{"compound": "a-HfO2/a-In2O3 interface with a nearby oxygen vacancy", "system": "4.1 Å deep in the a-HfO2 layer measured from interface 1, bonded to 4 Hf", "method": "r2SCAN", "remark": "one site in one model; shallow levels aren't counted; the defect moves or rebonds away from this site; a lower structure may be missing", "thermodynamically stable charge state for all Fermi levels in the gap of amorphous In2O3 [e]": 2}